{"formula": "PdAuIn", "sg": "Imma", "xc": "r2SCAN", "average volume per atom [Å^3/atom]": 20.8}